Simulation summary

At the PBEsol level, ferroelectric orthorhombic (Pca2_1) ZrO2 with 1.56% uncompensated oxygen vacancies (per O site) (Zr32O63 cell, energetically most favorable orientation of this phase when held to the polar phase's (111) plane at 0% equibiaxial strain) (remark: not checked against measurements) shows a theoretical VBM–CBM gap (counting any defect levels) of 1.35 eV.
At the HSE06 level, the Sn–Na complex (Sn_Si–Na_i) in α-quartz silica in P3221, #154 (charge 0, spin 1/2, about C1 symmetry, nucleus: Na with 6 O at 2.19 to 2.42 Å, part of the defect, 2.89 Å from the atom with the most spin) shows a C_Q(²³Na) of -3.77 MHz, a nuclear quadrupole coupling asymmetry η of 0.37 and an atomic spin population (Voronoi partitioning) of 0.000 electrons.
At the r2SCAN level, Be substituting for Si at an undissociated 60° dislocation in Si (silicon) in Fd-3m, #227 (Burgers vector 1/2⟨110⟩, line along ⟨110⟩, glide plane (111), core structure: glide set, with a 5/7 ring and its core atoms paired along the line, one defect per 15.4 Å of line) (remark: not checked against measurements) shows a Fermi level above the bulk VBM at which the defect in the bulk changes between charge states 0 and -1 of 0.10 eV and a Fermi level above the bulk VBM at which the defect in the bulk changes between charge states -1 and -2 of 0.29 eV.
At the PBEsol ΔSCF on r²SCAN+rVV10 geometries level, an F atom (bonded to Ge of the surface; one of 3 alike) of reacted ClF3 (split into Cl (on Ge) and 3 × F (on Ge)) on bare Ge(100) p(2×2) surface with tilted dimers (surface concentration Γ = 0.78 nm⁻²) (remark: not checked against measurements; other products may be lower) shows a core-level F 1s binding-energy shift relative to F bonded to Cl in gaseous ClF3, a mean over 3 such atoms of -4.39 eV.